{"compound": "ordered Mg₀.₅Zn₀.₅Se", "space_group": "No. 8", "system": "neutral V_Zn (site 3 of 3), supercell size: 24 atoms", "method": "DD-r2SCANH", "calculated largest energy gap near the Fermi level [eV]": 2.087, "calculated highest occupied to lowest unoccupied eigenvalue gap [eV]": 0.000, "M_tot per cell [Bohr magnetons]": 2, "highest spin moment of any atom [Bohr magnetons]": 0.370}
{"compound": "body-centered cubic molybdenum", "system": "Sc_Mo, 1 in every 32 substituted", "method": "hybrid DFT (HSE06)", "remark": "doubtful", "density of electronic states g(E) within roughly 0.4 eV on either side of the Fermi level [states/eV per atom]": 0.426}
{"compound": "Co₅NiB₂", "space_group": "No. 31", "system": "P_B (site 2 of 2), 1 in every 8 substituted", "method": "hybrid DFT (HSE06)", "remark": "doubtful: the run may have ended in a false, metastable or unconverged electronic or spin state", "density of electronic states g(E) within roughly 0.4 eV on either side of the Fermi level [states/eV per atom]": 0.241, "degree of spin polarisation around E_F [%]": -15.07, "M_tot per cell [Bohr magnetons]": 32.02, "highest spin moment of any atom [Bohr magnetons]": 1.830}
{"compound": "Ti₅Te₄", "space_group": "No. 87", "system": "(101) surface, 13.8 Å thin film", "method": "hybrid DFT (HSE06)", "density of electronic states g(E) within roughly 0.2 eV on either side of the Fermi level [states/eV per atom]": 0.527}
{"compound": "chalcopyrite copper aluminum sulfide", "system": "Ti_Al, 1 in every 8 substituted", "method": "DFT (PBEsol)", "M_tot per cell [Bohr magnetons]": 1, "highest spin moment of any atom [Bohr magnetons]": 0.753}
{"compound": "Ba₂CN₂I₂", "space_group": "No. 12", "system": "neutral C_I, supercell size: 28 atoms", "method": "DD-r2SCANH", "remark": "doubtful: differences from other cells or methods may come from unequal k-meshes, smearings or other settings", "highest spin moment of any atom [Bohr magnetons]": 1.223}
{"compound": "MnFe₃Co₃Pt", "space_group": "No. 99", "system": "Cu_Mn, 1 in every 4 substituted", "method": "PET-OMat-S (machine-learned potential)", "remark": "not the ground state", "energy of substitution [eV]": 0.18}
{"compound": "orthorhombic silicon(IV) sulfide", "system": "Ir_Si, 1 in every 16 substituted", "method": "hybrid DFT (HSE06)", "calculated highest occupied to lowest unoccupied eigenvalue gap [eV]": 1.464, "M_tot per cell [Bohr magnetons]": 1, "highest spin moment of any atom [Bohr magnetons]": 0.505}